Si dangling bond with N_3 back-bonding and an added O, near the Si$_{3}$N$_{4}$/Al$_{0.25}$Ga$_{0.75}$N interface on the polar faces, depth 1.0 Å in a-Si$_{3}$N$_{4}$ from interface 2 with the N face (000$\bar{1}$) of Al$_{0.25}$Ga$_{0.75}$N
functional: HISS
remark: one site in one model; a metastable level in HSE06; a lower structure may be missing; the passivant also bonds to other atoms; its rebonding leaves an atom further out short of a bond; the same calculation in HSE06 missed its lab check
E$_{t}$ − E$_{v}$ (+1/0), Al$_{0.25}$Ga$_{0.75}$N: 3.51 eV

O vacancy with 2 N in place of 2 O beside it near the interface of Al2O3 on Al0.25Ga0.75N(0001), depth 0.8 Å in a-Al$_{2}$O$_{3}$ from interface 1 with the Ga face (0001) of Al$_{0.25}$Ga$_{0.75}$N
functional: TASK
remark: one site in one model; a metastable level in HSE06; the glass itself may hold the carrier; the same calculation in HSE06 missed its lab check
E$_{t}$ − E$_{v}$ (+3/+2), Al$_{0.25}$Ga$_{0.75}$N: 0.07 eV

interstitial O near the interface of SiO$_{2}$ on the polar faces of Al$_{0.25}$Ga$_{0.75}$N, 0.3 Å into the amorphous SiO2 from interface 2, the N face, (000-1), of Al0.25Ga0.75N against SiO2, bonded to 1 Ga + 1 O + 1 Si at charge +2, bonded to 1 Ga + 1 Si at charge -2
functional: HSE06
remark: one site in one model; the defect moves or rebonds away from this site; this method missed its lab check
E$_{t}$ − E$_{v}$ (+1/0), Al$_{0.25}$Ga$_{0.75}$N: 0.09 eV
trap depth below the Al$_{0.25}$Ga$_{0.75}$N conduction band edge, +1/0 transition: 3.62 eV
(+1/0) charge transition level above the VBM of amorphous SiO$_{2}$: 0.95 eV
E$_{c}$ − E(+1/0), amorphous SiO$_{2}$: 6.53 eV